First-principles data

Pd3Pt4In in #139 by r2SCAN → width of the photon-energy range with hyperbolic dispersion 0.00 eV, average interband dielectric loss factor ε″ over the 800–2500 nm band 58